Computed values

Compound & Symmetry & Case & Method & Remark & Result \\
\hline
Ge$_{x}$Zn$_{1-x}$Te (x = 0.933) & R3m, no. 160 & substitutionally disordered alloy & r2SCAN+rVV10 & - & average Ge–Te bond length 2.81 Å; average Zn–Te bond length 2.62 Å \\
olivine-type Mg$_{2}$GeS$_{4}$ & - & - & r2SCAN with HSE06 band edges & - & p-type pinning level above the valence band edge 0.38 eV; n-type Fermi-level limit below the conduction band edge 0.64 eV \\
(120) wurtz-stannite Cu$_{2}$FeSiS$_{4}$ surface & - & terminated by CuS over SiS and CuS & r2SCAN & - & displacement of surface copper atoms away from the middle of the slab -0.47 Å; displacement of surface sulfur atoms away from the middle of the slab 0.24 Å \\
rhombohedral Ga1 In1 O4 Zn1 & R3m, no. 160 & W-on-Ga substitution & r2SCAN with HSE06 band edges & further charges may be stable & number of unpaired electrons (q = +3) 0.00; number of unpaired electrons (q = +2) 1 \\
(10$\bar{1}$1) rhombohedral In1 Pb8 Rb5 surface & R$\bar{3}$m, no. 166 & terminated by half a layer of Rb over Rb and Pb & r2SCAN & - & surface formation energy 0.18 J/m² \\
ErCu2Si2 & I4/mmm & (101) surface, ending in half a plane of Er over Cu & r2SCAN & - & electron work function 3.26 eV \\
(001) tetragonal Co4 Ge1 Mn3 surface & I4/mmm, no. 139 & terminated by MnGe over 2 Co and, on the other side, terminated by 2 Co over 2 Mn & r2SCAN & - & mean surface energy γ 2.00 J/m²; tensile surface stress averaged over both faces and all in-plane directions 2.3 N/m \\
cubic ordered Ga$_{0.875}$Al$_{0.125}$P & F$\bar{4}$3m, no. 216 & P vacancy defect, at (0.88, 0.88, 0.88) on a 16e lattice site & r2SCAN with HSE06 band edges & further charges may be stable & spectral width of the emission at room temperature (h⁺ capture, initial q = 0) 0.34 eV \\
(12$\bar{1}$) monoclinic Al2 Mn1 S2 Se2 surface & C2, no. 5 & terminated by Al2 Mn1 S2 Se2 over Al2 Mn1 S2 Se2, from the bulk band edges & HSE06 & - & VBM depth below vacuum 7.11 eV \\
4H-SiC & P63mc & Mg on Si's site, site 2a at 0 0 0 & HSE06 & - & zero-phonon line energy E$_{ZPL}$ for capture of an electron by the defect with charge -1 1.95 eV; d$_{FC}$ (electron capture, initial charge state -1) 0.30 eV; avg. phonon energy (e⁻ capture at q = -1) 86 meV; Huang–Rhys factor S (lower bound, electron capture, q = -1) 3.4; classical electron capture barrier for charge state -1 2.31 eV; luminescence band maximum for radiative capture of an electron by the defect with charge -1 1.65 eV \\
(10$\bar{1}$) monoclinic Br6 Na3 Y1 surface & P2$_{1}$/c, no. 14 & terminated by Br over Br, Br and Na & r2SCAN+rVV10 & - & surface formation energy 0.39 J/m² \\
(01$\bar{1}$2) rhombohedral Al1 F6 Fe1 surface & R$\bar{3}$, no. 148 & terminated by F over 2 F & r2SCAN+U & - & displacement of surface fluorine atoms away from the middle of the slab 0.00 Å \\
polar orthorhombic HfO$_{2}$ & - & Fe hopping between interstitial positions, triply positive, unpaired electrons: 1 & RPA+ on r2SCAN's orbitals & If the spin changes on the way, to 5 unpaired electrons, the barrier in r2SCAN could be as low as 2.20 eV; If the spin changes on the way, to 5 unpaired electrons, the barrier in HSE06 could be as low as 2.04 eV; If the spin changes on the way, to 3 unpaired electrons, the barrier in r2SCAN in the smaller cell could be as low as 2.30 eV; this method missed its lab check & migration barrier along [0 0 1] 3.32 eV \\
(101) triclinic Ge1 Te3 V1 surface & P$\bar{1}$, no. 2 & terminated by Te over Ge & r2SCAN+rVV10 & - & tensile surface stress τ averaged over in-plane directions 0.4 N/m \\
Ge$_{x}$Cu$_{1-x}$Se (x = 0.938) & Pnma, no. 62 & substitutionally disordered alloy & r2SCAN+rVV10 & - & average Ge–Se bond length 2.55 Å; average Cu–Se bond length 2.32 Å \\
B0.933Cr0.067As & F-43m & random alloy & r2SCAN & - & average B–As bond length 2.08 Å; average Cr–As bond length 2.33 Å \\
(010) orthorhombic Ag3 F2 Se1 surface & Immm, no. 71 & terminated by Ag3 F2 Se1 over Ag3 F2 Se1 & r2SCAN & - & tensile surface stress τ averaged over in-plane directions -0.3 N/m \\
(001) monoclinic Cd2 Mg2 Se3 Te1 surface & C2, no. 5 & terminated by half a layer of Te over Cd, from the bulk band edges & HSE06 & - & EA 4.62 eV \\
Ba3Ti2S7 & Cmmm & - & r2SCAN+rVV10 & - & convex hull distance ΔE$_{hull}$ 79 meV per atom; cohesion energy 5.16 eV atom⁻¹; ρ 4.29 g/cm3 \\
orthorhombic Ca$_{2}$Sn & - & Li-on-Ca substitution, 4c site (0.16, 0.25, 0.57), most favorable growth conditions for this defect & r2SCAN with HSE06 band edges & - & E$_{form}$ (E$_{F}$ at midgap) 0.05 eV \\
(001) monoclinic ordered Sc$_{0.125}$Ga$_{0.875}$N surface & Cm, no. 8 & terminated by ScGaN$_{2}$ over Ga$_{2}$N$_{2}$, from the bulk band edges & HSE06 & - & VBM depth below vacuum 4.81 eV \\
2H-MoS$_{2}$ & P6$_{3}$/mmc, no. 194 & interstitial C atom & HSE06 & - & ZPL position for hole capture by a center of charge -1 0.81 eV; structural relaxation energy after a defect of charge -1 captures a hole 0.60 eV; mean phonon energy E$_{ph}$ for capture of a hole by the -1 charge state 28 meV; lower limit on the Huang–Rhys factor for hole capture by a center of charge -1 21.5; classical barrier ΔE$_{b}$ for non-radiative hole capture in the -1 charge state 0.02 eV \\
(001) tetragonal ordered Ba$_{0.75}$Sr$_{0.25}$S surface & P4/mmm, no. 123 & terminated by BaS over BaS and BaS, from the bulk band edges & HSE06 & - & EA 1.74 eV \\
monoclinic In1 O6 Sr2 Ta1 & C2/m, no. 12 & Li-on-Sr substitution & DD-RSH-CAM & - & acceptor ionization energy (0/-1) 1.93 eV; E$_{c}$ − ε(0/-1) 5.18 eV \\